Ge3Se2Te [P3m1] / r2SCAN+rVV10 / Te 5p-band center vs. VBM (occupied states): -3.35 eV / number of electrons in occupied 4p states per Se atom: 4.3 / Se 4p-band center vs. VBM (occupied states): -3.61 eV
barium protactinium oxide BaPa2O6 [P-3m1] / r2SCAN shifted to the HSE06 gap / refractive index in the long-wavelength limit: 2.11 / ε_∞: 4.46 / real refractive index (589 nm): 2.16 / birefringence in the long-wavelength limit: 0.084 / birefringence Δn at 589 nm: 0.083 / Abbe value: 30
strontium platinum antimonide SrPt2Sb2 [P4/nmm] / DFT-r2SCAN / density of states at the Fermi level: 0.51 per eV per atom
Ca3ZnO4 [Cmmm] / DFT-r2SCAN / B_0: 127 GPa